Computed values

We ran HSE06 hybrid DFT on Cd on the Si site in zincblende SiGe (an ordered alloy, charge 0, spin 1, about C3v symmetry, nucleus: Cd with 4 Ge at 2.50 to 2.60 Å, part of the defect, 2.6 Å from the atom with the most spin) (remark: the ground state is unsure; probably depends on the cell's size) and found that its net spin on the atom (in its Voronoi cell) is 0.204 electrons, its net s spin on the atom (in its PAW sphere) is -0.006 electrons, its net p spin on the atom (in its PAW sphere) is 0.112 electrons, its net d spin on the atom (in its PAW sphere) is 0.022 electrons and its net f spin on the atom (in its PAW sphere) is 0.001 electrons.

When a Mg–N defect pair (Mg(Hf)–N(O)) in o-hafnium oxide (Pca2₁) (charge +2, spin 1/2, on the O site with 3 Hf at a mean 2.10 Å, about C1 symmetry, nucleus: Hf with 7 O at 2.08 to 2.28 Å, 3.02 Å from the atom with the most spin) is calculated with PBEsol on HSE06 geometries (remark: the electron may be partly the host's own), the net spin on the atom (in its Voronoi cell) is 0.013 electrons.